Simulation summary

1. amorphous phase of In-Ga-Zn-O with 2:1:2 cation stoichiometry, O atom (bonded to 3 In and 1 Zn at 2.05 to 2.28 Å), melt-quench model no. 1, without defects: HSE06 on r2SCAN geometries (remark: such values missed their lab check; a learned potential made the glass) quadrupole coupling C_Q of ¹⁷O 2.20 MHz
2. hydrogenated amorphous Si network (H₁₂Si₁₀₈) in which 10% of the atoms are H, reaction Si-Si + NH3 → Si-NH2 + H-Si of one molecule with one Si-Si bond, at a 2.36 Å bond chosen as representative, where the Si under attack is bound to 4 Si and the departing Si to 4 Si, the latter's back bonds at 88°, 102° and 111° to the bond: PBE0-D3(BJ) on r2SCAN+rVV10 geometries (remark: the same calculation in r2SCAN+rVV10 missed its lab check on reaction energies; a learned potential made the glass; other bonds change too; some cells of the glass have a lower form; the search may have missed a lower form) reaction energy (from the free gas and the empty glass, negative if favourable) 2.16 eV